Computed values

Compound, Space group, Case, Functional, Result
rhombohedral LiThNSe, "R-3m, no. 166", -, PBE0-1/3, elastic stiffness c33 130.5 GPa; elastic stiffness c44 49.94 GPa; Poisson's ratio νH in the Hill approximation 0.257; aggregate compressional wave velocity VP 4.527 km/s; polycrystalline transverse sound velocity 2.589 km/s; ΘD (elastic) 321.7 K
trigonal Pb2SnSSe2, "P-3m1, no. 164", -1% biaxial strain in the (10-10) plane, BEEF-vdW, frequency of the lowest Γ-point optical mode (negative values denote imaginary frequencies) -34.76 1/cm